Computed values

With DFT-r2SCAN, we obtain for GaFePt₂ [I4/mmm, No. 139] a ΔHf of -0.47 eV/atom.
With DFT-r2SCAN, we obtain for PdNi₆Ca₃B₂ [R-3m, No. 166] a magnitude of the Pd quadrupole coupling constant of 236 MHz, a position of the highest-frequency peak in the palladium NQR spectrum of 70.8 MHz, a Vzz(B) of -0.44 ×10²¹ V/m², a B quadrupolar asymmetry parameter ηQ of 0.00, a magnitude of the B quadrupole coupling constant of 0.435 MHz and a position of the highest-frequency peak in the boron NQR spectrum of 0.218 MHz.
With DFT-r2SCAN, we obtain for SnRhSc [P6₃/mmc, No. 194] a 3d-projected local density of states at the Fermi level per eV per scandium atom of 0.42, a 4d-projected local density of states at the Fermi level per eV per rhodium atom of 0.43, a 5s-projected local density of states at the Fermi level per eV per tin atom of 0.023 and a 5p-projected local density of states at the Fermi level per eV per tin atom of 0.29.
Calculations on Pd3VSe4 [P-43m] with r²SCAN+rVV10 yield a free-carrier plasma energy without interband screening of 2.41 eV, a lowest plasmon frequency of 15.08 eV, a solar absorptance αs (opaque) of 60 %, a visible transmittance T_vis at a film thickness of 10 nm of 55 % and an average interband dielectric loss factor ε″ over the 800–2500 nm band of 13.
With DFT-r2SCAN, we obtain for ZnAg₂La₆ [P-3m1, No. 164] a free-carrier plasma energy without interband screening of 3.09 eV, a smallest principal value of unscreened ħω_p of 2.86 eV, a lowest plasmon frequency of 10.56 eV, a LSPR quality factor −ε′/ε″ (λ = 633 nm) of 0.51, a solar absorptance αs (opaque) of 34 % and a visible transmittance T_vis at a film thickness of 10 nm of 24 %.
Calculations on MoV₆Ge [Cmmm, No. 65] with DFT-r2SCAN yield a R(450 nm) of 54 %, a R(550 nm) of 53 %, a R(633 nm) of 56 % and a R(650 nm) of 56 %.
With DFT-r2SCAN, we obtain for Pd₂Ca₃Ge₇ [Cmmm, No. 65] an imaginary part of the interband dielectric function at 0.5 eV of 62, an imaginary part of the interband dielectric function at 0.75 eV of 48, an imaginary part of the interband dielectric function at 1 eV of 36, an imaginary part of the interband dielectric function at 1.25 eV of 31, an imaginary part of the interband dielectric function at 1.5 eV of 25 and an imaginary part of the interband dielectric function at 2 eV of 15.
With DFT-r2SCAN, we obtain for Zn₃AgRb₄F₁₂ [Im-3m, No. 229] an avg. Bader charge (Rb) of 0.90 e, an avg. Bader charge (Ag) of 1.18 e, an avg. Bader charge (Zn) of 1.53 e and an avg. Bader charge (F) of -0.78 e.